## Si36N22C28H54 model of a-SiCN:H at 39 at% H, reaction Si-CH3 + HF → Si-F + CH4 of one molecule with one Si-CH3 bond, at one 1.85 Å bond picked for a low product, with the attacked Si bonded to 2 N and 2 C, and the leaving C to 3 H and 1 Si at angles of 108°, 110° and 114° to the bond, with the molecule beside it, before it reacts
r²SCAN+rVV10 results
remark: the glass is a bond-switching model
leaving-group distance d(Si–C_lg) at the attacked Si: 1.84 angstrom
distance between the attacked Si and the F of the molecule: 3.66 angstrom
F–H distance (F from the molecule, H the transferred atom): 0.97 angstrom
leaving C–transferred H separation: 2.98 angstrom

## a-SiC:H with 42 at.% H (modeled as Si40C44H60), reaction Si-C + H2 → Si-H + H-C of one molecule with one Si-C bond, at one 1.88 Å bond picked as typical, with the attacked Si bonded to 4 C, and the leaving C to 2 H and 2 Si at angles of 107°, 108° and 111° to the bond, with the molecule beside it, before it reacts
r²SCAN+rVV10 results
remark: the glass is a bond-switching model
leaving-group distance d(Si–C_lg) at the attacked Si: 1.88 angstrom
Si···H separation of the attacked centre and the guest molecule's attacking atom: 4.77 angstrom
distance d(H–H) between the molecule's attacking atom and the atom being transferred: 0.75 angstrom
leaving C–transferred H separation: 3.41 angstrom